P2S3 (space group Pmn2_1), 2D sheet, 1 layer by r2SCAN+D3(BJ) => electron affinity 3.6 eV
BSe (space group Fmm2), 2D sheet, 1 layer by HSE06+D3 => electron affinity 2.6 eV
Ga4AlP3Sb2(010) slab (space group Cm), 4.0 Å film by r2SCAN meta-GGA => electron affinity 3.6 eV
CoC4N2H4Cl2, C-site As (As_C) in a sheet, 1 in 8 by HSE06 hybrid DFT (remark: doubtful: the cell isn't fully relaxed) => electron affinity 3.8 eV
ZnTe(100) slab (space group P4_2/mnm), 11.1 Å film by r2SCAN meta-GGA => electron affinity 3.4 eV; vs observed: ZnTe (F-43m): electron affinity 3.5 eV (300 K)
Ga2BP3 (space group P3m1), (11-20) surface, 3.6 Å film by DFT (PBEsol) => electron affinity 4.0 eV
ordered AlAs0.5Sb0.5(010) slab (space group Pmc2_1), 14.4 Å film by DFT-LDA => electron affinity 4.3 eV
ordered SnS1.5Se0.5 (space group Cm), 2D sheet, 2 layers by rev-vdW-DF2 (remark: doubtful) => electron affinity 5.7 eV